First-principles data

Q: What does DFT-PBE give for ordered AlP₀.₅As₀.₅ [R3m]?
A: The computed widest gap near the Fermi level is 1.410 eV and the computed gap between filled and empty levels is 1.410 eV.

Q: What does DFT-r2SCAN give for IrCaS₃ [Cmcm] (remark: doubtful: it includes the strain energy of another functional's geometry)?
A: The formation energy is -1.08 eV/atom.

Task: estimate the DFT (LDA) result for a 2D sheet of tungsten difluoride dioxide [Cmcm] (number of layers: 1) (remark: doubtful: it includes the strain energy of another functional's geometry).
Answer: formation energy -2.68 eV/atom

Q: What does rev-vdW-DF2 give for the point defect Te_W (q = 0) in ordered W₀.₅Mo₀.₅Te₂ [P-6m2] (24-atom supercell, referenced to the pure elements) (remark: doubtful)?
A: The formation energy is 2.44 eV.

Task: estimate the DFT-r2SCAN result for AlGaNP (11-20) [R3m] (8.6 Å thin film).
Answer: computed band gap 0.45 eV

Q: What does DFT (LDA) give for a neutral Al interstitial in ScAlN2 [R3m] (28-atom cell) (remark: doubtful)?
A: The net spin moment of the cell is 0.001 μB and the largest spin moment on one atom is 0.002 μB.

Q: What does DFT (LDA) give for a 2D sheet of 3R-tantalum disulfide (number of layers: 1)?
A: The density of states within about 0.2 eV of the Fermi level is 0.728 states/eV per atom.

Q: What does HSE06@PBE give for Te₂GeO₆ (010) [P2₁/c] (10.3 Å thin film)?
A: The computed smallest direct gap is 3.994 eV.